Si–O–Si(O) dimer terminated by F (left) and NH2 (right) at −1% strain by VASP (PBE, half hole) → ΔBE(N 1s) 0.08 eV, Si 2p XPS shift of the left-hand atom 2.07 eV
H3C–Si(NH)–Si(O)–OCH3 dimer with one O atom inserted into the dimer bond by VASP (PBE, initial state) → ΔBE(N 1s) -0.83 eV, Si 2p binding energy shift of the right atom 0.97 eV